Compound; Space group; System; Method; Remark; Result
TiVN2; R-3m, no. 166; -; GFN1-xTB (tight binding); -; atomic volume 8.3 A^3/atom
Mn4Fe2InGa; Pmmm; -; PBEsol; -; "average DOS within approximately ±0.2 eV of the Fermi level 0.960 states/eV per atom; degree of spin polarisation around EF 0.95 %; G_Hill 57.87 GPa; modulus of elasticity (Hill average) 152.2 GPa; maximum site-projected spin moment 2.500 μ_B; ν (Hill average) 0.316"
MnSn2TaO8; Imm2, no. 44; -; PBEsol; doubtful: the cell isn't fully relaxed; formation energy -2.03 eV atom⁻¹
BaCdAsF; P4/nmm; +1.5% uniaxial strain along [001]; MN15-L; -; directionally averaged hole effective mass (harmonic mean) 0.423 mₑ
GeBi2Se2Te2; R-3m, no. 166; at 4 gigapascals; r2SCAN; -; atomic volume 26.4 A^3/atom
Mn3AsCl2Br; Pm, no. 6; biaxially strained by -0.5% in the (010) plane; LDA; -; "average DOS within approximately ±0.2 eV of the Fermi level 0.743 states/eV per atom; degree of spin polarisation around EF -89.28 %; maximum site-projected spin moment 4.461 μ_B"
WNi7; P-6m2, no. 187; -; HSE06; doubtful: it includes the strain energy of another functional's geometry; formation energy 0.18 eV atom⁻¹
SnSeTe; C2/m, no. 12; biaxially strained by +0.5% in the (100) plane; r2SCAN; doubtful: the average over energy may be far from the value at the Fermi level itself, and can even change the other way; average DOS within approximately ±0.2 eV of the Fermi level 0.377 states/eV per atom